DFT results

formula & symmetry & theory & share of Se p in the states at the Fermi level [%] \\
\hline
CoPt3Sn2Se12 & P2/m & r2SCAN+rVV10 & 80 \\
wilkmanite (Ni3Se4) & C2/m & r2SCAN+rVV10 & 58 \\
Pt5Se8 & C2/m & r²SCAN & 53 \\